Crystal & Symmetry & Case & observed & Theory & Remark & Surface energy [J/m^2] \\
\hline
cubic Fe3Sn(110) surface & Fm-3m & 8.4 Å thin film & - & CHGNet 0.3.0 (machine-learned potential) & - & 0.65 \\
rhombohedral ordered Ga0.5Al0.5As(11-20) surface & R3m & 10.0 Å thin film & - & SevenNet-l3i5 (machine-learned potential) & - & 0.60 \\
hexagonal ordered W0.5Mo0.5N(11-20) surface & P-6m2 & 8.5 Å thin film & - & r2SCAN+rVV10 & doubtful: it includes the strain energy of another functional's geometry & 2.32 \\
orthorhombic PbCdS2(100) surface & Pmn21 & 3.9 Å thin film & - & GGA-PBEsol & - & 0.26 \\
orthorhombic HfVO4(100) surface & Cmmm & 13.1 Å thin film & - & GGA-PBEsol & - & 0.64 \\
wurtzite AlP & P63mc & (10-10) surface, 10.1 Å film & - & MS2 & doubtful: it includes the strain energy of another functional's geometry & 0.94 \\
B1 NbC(110) surface & - & 7.9 Å thin film & NbC (Fm-3m): mean surface energy = 2.35 J/m² & GGA-PBEsol & - & 3.44 \\
L12 Cu3Pt(111) surface & - & 4.3 Å thin film & - & RPBE & doubtful: it includes the strain energy of another functional's geometry & 1.20 \\
Sc2InAlN4 & P3m1 & (11-20) surface, 3.5 Å film & - & GGA-PBE & - & 1.26 \\
rhombohedral ordered Sc0.75In0.25N(11-20) surface & R-3m & 4.8 Å thin film & - & GGA-PBE & doubtful: it includes the strain energy of another functional's geometry & 2.62 \\
orthorhombic CrFe2(001) surface & Fmmm & 11.8 Å thin film & - & PET-OMat-S (machine-learned potential) & not the ground state & 2.55 \\
tetragonal NbP(110) surface & I41md & 8.3 Å thin film & - & GGA-PBE & - & 2.17 \\
tetragonal ZrCuInBi(100) surface & P4/nmm & 8.4 Å thin film & - & MACE-MPA-0 (machine-learned potential) & - & 0.36 \\
monoclinic NbVO5(010) surface & Cm & 3.7 Å thin film & - & MACE-MPA-0 (machine-learned potential) & - & 0.48 \\
hexagonal TaMoCN(11-20) surface & P-6m2 & 7.3 Å thin film & - & PET-MAD-S 1.6 (machine-learned potential) & - & 2.75 \\
monoclinic TiVSi4(001) surface & P2/c & 4.1 Å thin film & - & GGA-PBE & - & 2.10 \\
trigonal ordered Mg0.5Cd0.5Te(11-20) surface & P3m1 & 7.0 Å thin film & - & LDA & doubtful: it includes the strain energy of another functional's geometry & 0.41 \\
cubic Cu4OSe(110) surface & P-43m & 13.2 Å thin film & - & GGA-PBEsol & - & 0.12 \\
CuPt-ordered GaAs0.5Sb0.5(11-20) surface & - & 10.6 Å thin film & - & LDA & doubtful: it includes the strain energy of another functional's geometry & 0.65 \\
cubic FeGa(110) surface & Pm-3m & 6.1 Å thin film & - & GGA-PBEsol & - & 1.58 \\
NiAs-type TiS(10-10) surface & - & 11.1 Å thin film & - & GGA-PBEsol & - & 1.31 \\
tetragonal K5Ba2Sb3(100) surface & I4/mmm & 11.6 Å thin film & - & PET-MAD-S 1.6 (machine-learned potential) & - & 0.33 \\
orthorhombic PtNiSi2(100) surface & Pmn21 & 10.5 Å thin film & - & revPBE & doubtful: it includes the strain energy of another functional's geometry & 1.62 \\
rh-In2O3(10-11) surface & - & 9.2 Å thin film & - & GGA-PBE & - & 1.32 \\
cubic W4GaS8(001) surface & F-43m & 4.9 Å thin film & - & GGA-PBE & - & 0.43 \\
PtNiGeSi & Pmn21 & (100) surface, 3.6 Å film & - & PET-OMat-S (machine-learned potential) & - & 1.03 \\
monoclinic RuCo2(100) surface & C2/m & 9.0 Å thin film & - & GGA-PBEsol & - & 3.03 \\
trigonal TaMoN2(10-10) surface & P-3m1 & 5.0 Å thin film & - & PBE+rVV10L & doubtful: it includes the strain energy of another functional's geometry & 2.23 \\
FeSi-type RuSi & P213 & (001) surface, 9.5 Å film & - & r²SCAN & doubtful: it includes the strain energy of another functional's geometry & 2.29 \\
trigonal InGaAlN3(11-20) surface & P3m1 & 6.5 Å thin film & - & PET-OMAD-S+D3(BJ) (machine-learned potential) & - & 2.00 \\
BaCdSbF & P4/nmm & (100) surface, 9.3 Å film & - & GGA-PBE & - & 0.46 \\
stishovite (SiO2) & P42/mnm & (001) surface, 4.0 Å film & SiO2 (amorphous, fused silica): mean surface energy = 0.3 J/m² (approximate, solid-vapour) & GGA-PBEsol & - & 3.16 \\